Simulation summary

At the r²SCAN+rVV10 level, CuCo3Te6 in P-31m shows an atomic volume of 21.1 Å³/atom.
According to DFT-r2SCAN, Tl2HfO3 in Cmcm has a mass density of 8.01 g/cm3, an energy above the convex hull of competing phases of 68 meV/atom and an E_coh per atom of 5.34 eV/atom.
At the DFT-r2SCAN level, LaNi2Pt3 in P6/mmm, hexagonal shows a mean energy for a set of vacant lattice sites of 1.73 eV.
According to HSEsol, Sr8CuIn14PSe16S16 in Pm, monoclinic has a total magnetic moment per atom of 0.00 μB/atom.
According to DFT-r2SCAN, CuInSiS4 in I-4 has an atomic volume of 21.8 Å³/atom.
According to DFT-r2SCAN, a neutral missing nitrogen atom in MgAl2HfN4 in R-3m, rhombohedral has a ΔM_tot per vacancy of 0.00 μB.
According to G0W0 with spin-orbit coupling, W3TeSe5 in Cmc21, orthorhombic has a theoretical band gap of 1.26 eV.
At the DFT-HSE06 level, Si12AsN15 in P3, trigonal shows a formation energy of -1.02 eV/atom.